DFT (PBEsol) gives Zn₂Cd₄Se₃Te₃ (#8) a mean distance from Cd to its 4 nearest neighbours of 2.725 Å and a mean distance from Zn to its 4 nearest neighbours of 2.541 Å.
DFT (PBEsol) gives Zn₃Cd₂S₄Te (#44) a mean distance from Cd to its 4 nearest neighbours of 2.575 Å.
DFT (PBEsol) predicts that Mg₃CdHgSSe₄ (#6) has a mean distance from Cd to its 4 nearest neighbours of 2.611 Å and a mean distance from Mg to its 4 nearest neighbours of 2.549 Å.
DFT (PBEsol) predicts that ZnCdSeTe (#8) has a mean distance from Cd to its 4 nearest neighbours of 2.726 Å and a mean distance from Zn to its 4 nearest neighbours of 2.543 Å.
r2SCAN meta-GGA gives Pb₂CdHg₃Se₂Te₄ (#8) a mean distance from Cd to its 4 nearest neighbours of 2.832 Å and a mean distance from Hg to its 4 nearest neighbours of 2.886 Å.
DFT-LDA gives Mg₂CdCuZn₄O₈ (#6) a mean distance from Cd to its 4 nearest neighbours of 2.157 Å and a mean distance from Cu to its 4 nearest neighbours of 1.936 Å.
r2SCAN meta-GGA predicts that MgCd₂Se₂S (#4) has a mean distance from Cd to its 4 nearest neighbours of 2.620 Å and a mean distance from Mg to its 4 nearest neighbours of 2.536 Å.
DFT (PBEsol) gives Zn7CdS2Se2Te4 (Pm) a mean distance from Cd to its 4 nearest neighbours of 2.592 Å and a mean distance from Zn to its 4 nearest neighbours of 2.529 Å.
DFT (PBEsol) gives ZnCd₇S₂Se₂Te₄ (#6) a mean distance from Cd to its 4 nearest neighbours of 2.691 Å and a mean distance from Zn to its 4 nearest neighbours of 2.581 Å.
DFT (PBE) gives MgCdSn₂O₆ (#8) a mean distance from Cd to its 4 nearest neighbours of 2.257 Å and a mean distance from Mg to its 4 nearest neighbours of 2.014 Å.
DFT (PBEsol) gives Mg₂Cd₃O₅ (#8) a mean distance from Cd to its 4 nearest neighbours of 2.194 Å.
DFT (PBEsol) predicts that Mg₅CdSeTe₅ (#8) has a mean distance from Cd to its 4 nearest neighbours of 2.771 Å and a mean distance from Mg to its 4 nearest neighbours of 2.758 Å.